First-principles data

| Formula | Space group | Case | Method | Remark | Result |
|---|---|---|---|---|---|
| BN(0001) (P6_3/mmc)/Cu2O(110) (Pn-3m) interface | - | - | r2SCAN+rVV10 with HSE06 band edges | - | valence band step from the substrate to the film -2.41 eV; conduction band step from the substrate to the film 1.16 eV |
| CaO(100) (Fm-3m) with a GaAs(110) (F-43m) overlayer | - | - | r2SCAN+rVV10 | - | work of separation (WoS) 0.464 J/m2; shortest nearest-neighbor distance across the interface 1.92 Å; interface dipole potential step ΔV 1.82 eV |
| NaCl(100) (Fm-3m)/Ba3V2O8(01-15) (R-3m) interface, coincidence cell 3 | - | - | r2SCAN+rVV10 with HSE06 band edges | - | valence band step from the substrate to the film -0.0700 eV; conduction band step from the substrate to the film 1.27 eV |
| Ir(111) (Fm-3m)/MgSb2O6(101) (P4_2/mnm) stack | - | - | r2SCAN+rVV10 with HSE06 band edges | this method failed a lab check: a barrier's change between two metals on one substrate | n-type Schottky barrier 0.804 eV; p-type Schottky barrier 2.47 eV |
| CaSnO3(001) (Pnma) with a BaSnO3(110) (Pm-3m) overlayer | - | - | r2SCAN+rVV10 | - | work of separation (WoS) 3.15 J/m2; shortest nearest-neighbor distance across the interface 2.05 Å; interface dipole potential step ΔV 0.207 eV |
| CoSi2(110) (Fm-3m)/SrO(100) (Fm-3m) stack | - | - | r2SCAN+rVV10 with HSE06 band edges | this method failed a lab check: a barrier's change between two metals on one substrate | n-type Schottky barrier 2.37 eV; p-type Schottky barrier 2.41 eV |
| P4/nmm PbClF(001) on I4mm BaSrTi2O6(110) [perovskite (100)] | - | - | r2SCAN+rVV10 | - | work of separation (WoS) 0.642 J/m2; shortest nearest-neighbor distance across the interface 2.65 Å; interface dipole potential step ΔV -0.603 eV |
| CaBe2Ge2-type Ir2Si2Y | - | - | r²SCAN | - | magnetic moment per atom 0.00 Bohr magnetons per atom |
| BeGe2Ti6 | P-62m | - | r²SCAN | - | ΔE_f -0.48 eV/atom |
| MgO(100) (Fm-3m) with a NiB(010) (Cmcm) overlayer | - | - | r2SCAN+rVV10 | this method failed a lab check: work of separation | work of separation (WoS) 1.45 J/m2 |
| Fm-3m Cu(100) on Fd-3m Ge(100) | - | - | r2SCAN+rVV10 | - | shortest nearest-neighbor distance across the interface 2.36 Å; interface dipole potential step ΔV 0.0779 eV |
| In5Mg3N5S5Zn2 | Pmc2_1 | - | r²SCAN | - | bulk modulus 95 GPa |
| W(100) (Im-3m)/LaCuO2(01-12) (R-3m) stack | - | - | r2SCAN+rVV10 with HSE06 band edges | this method failed a lab check: a barrier's change between two metals on one substrate | n-type Schottky barrier 1.50 eV; p-type Schottky barrier 2.32 eV |
| I-4 ZnIn2Se4(100) on F-43m ZnSe(110) | - | - | r2SCAN+rVV10 with HSE06 band edges | - | valence band step from the substrate to the film 0.0181 eV; conduction band step from the substrate to the film -0.507 eV |
| Be2CuNi3Zn | I4mm | partner: GaN(10-10) | r2SCAN with HSE06's edges | - | n-type Schottky barrier height on GaN(10−10) (r2SCAN with HSE06 band edges) 1.45 eV; hole Schottky barrier at the interface with GaN(10−10) from r2SCAN using HSE06 band edges 1.75 eV |
| HfO4Pb | I4_1/a | - | r²SCAN | - | calculated minimum vertical gap between the valence and conduction bands 1.91 eV |